Simulation summary

compound	space group	system	theory	remark	result
K2NiF4-type Ca2GeO4	I4/mmm	+1.5% uniaxial strain along [110]	LC-ωPBE	-	calculated minimum direct energy gap 11.18 eV
monoclinic C5H4N2Se2	#11	-	rVV10	-	cell volume per atom 12 Å3/atom
rhombohedral Ti2Ta5	#166	+2% uniaxial strain along [11-20]	EAM (force field)	-	cell volume per atom 18 Å3/atom
cubic K3SeF	#221	-	PBEsol	-	C44 12.09 GPa; ν_VRH 0.241; longitudinal wave velocity of the polycrystalline aggregate 4.108 km s⁻¹; polycrystalline shear wave velocity 2.401 km s⁻¹; Θ_D (elastic) 267.2 K
double perovskite La2CoPtO6	-	spins alternating (001) planes	PBEsol	-	cell volume per atom 12 Å3/atom
orthorhombic Al5Sb3Te3	#25	-	r²SCAN	-	m_h* (harmonic average over directions) 0.732 mₑ
cubic Ba2PtNiS6	#225	at 2 GPa	PBEsol	-	cell volume per atom 20 Å3/atom
rhombohedral Pd4HgO8	#166	-	SevenNet-l3i5 (machine-learned potential)	-	ΔH_f -0.3 eV per atom
monoclinic ZnNbVO6	#8	-1% uniaxial strain along [100]	mTASK	-	calculated bandgap 3.2 eV
cubic Zr6PtSn	#200	-	PBEsol	-	density of electronic states g(E) within roughly 0.2 eV on either side of the Fermi level 0.929 states/eV per atom; Hill shear modulus 55.22 GPa; Hill Young's modulus E_H 144.7 GPa; C11 234.3 GPa; C12 73.01 GPa; C44 42.67 GPa
rhombohedral Ti2GaC	#160	-2% uniaxial strain along [1-100]	GAM	-	calculated bandgap 0.0 eV
rhombohedral InTlF6	#148	-	PBEsol	-	ΔH_f -2.1 eV per atom
trigonal Hf2ZrSiC4	#156	P3m1 order with 30% unlike pairs	HSE06	-	calculated bandgap 1.8 eV
Hf2CoIn	P4/mmm	no spin	HISS	doubtful: it includes the strain energy of another functional's geometry	ΔE vs. the FM-initialized calculation 1127 meV per Co atom
monoclinic Sb3GaPAs3	#8	-	r²SCAN	doubtful: it includes the strain energy of another functional's geometry	ΔH_f 0.1 eV per atom
LuCu2GeP	I4mm	-	HSEsol	-	density of electronic states g(E) within roughly 0.2 eV on either side of the Fermi level 0.396 states/eV per atom
hexagonal molybdenum disulfide	#187	-	r2SCAN+D3(BJ)	-	calculated minimum direct energy gap 1.766 eV
hexagonal Mg2NiAl	#194	-1.5% uniaxial strain along [1-100]	MS-PBEl	-	calculated bandgap 0.0 eV
Fe4Ir2GaSi	P-4m2	-	r²SCAN	-	density of electronic states g(E) within roughly 0.2 eV on either side of the Fermi level 0.525 states/eV per atom; spin polarization near the Fermi level -27.21 %; Hill shear modulus 59.56 GPa; Hill Young's modulus E_H 163.2 GPa; C11 336.9 GPa; C12 87.56 GPa
tetragonal Ti4TaCu5	#123	-	PBEsol	-	cell volume per atom 14 Å3/atom
monoclinic MnVCl4I2	#12	-	r2SCAN+rVV10	-	Mn-site bond length averaged over the 4 nearest neighbours 2.432 Å
cubic Nb6GaPt	#200	-	AM05	-	density of electronic states g(E) within roughly 0.2 eV on either side of the Fermi level 1.490 states/eV per atom
VWRh10	Imm2	-	r²SCAN	doubtful: it includes the strain energy of another functional's geometry	ΔH_f -0.2 eV per atom
orthorhombic PdPt2AgO6	#65	+2.4% biaxial strain in the (001) plane	r²SCAN	-	longest Ag–X distance (X = first-shell neighbor) 2.600 Å; ε_⊥ (normal to the (001) plane) -2.222 %